First-principles data

Crystal & Space group & Theory & Mean Co-site bond distance (CN = 10) [Å] \\
\hline
PtCo$_3$Ge$_4$ & Pm & PBEsol & 2.578 \\
CoPt$_3$Ni$_4$Si$_8$ & Pm & PBEsol & 2.513 \\
Pt2Co2GeSi3 & Pm & PBEsol & 2.575 \\
CoNi$_3$GeSi$_3$ & Pm & PBEsol & 2.462 \\
Co$_3$NiGeSi$_3$ & Pm & r2SCAN & 2.486 \\
Co$_2$PtNiSi$_4$ & Pm & r2SCAN & 2.477 \\
CoNi3Si4 & Pm & PBE & 2.471 \\
CoPt$_3$GeSi$_3$ & Pm & PBE & 2.605 \\
Pt3CoSi4 & Pm & PBE & 2.573 \\
Co$_2$PdNiGe$_4$ & Pm & PBEsol & 2.547 \\
PdCo$_3$GeSi$_3$ & Pm & PBEsol & 2.517 \\
PtCoSi$_2$ & P2$_1$/m & PBE & 2.537 \\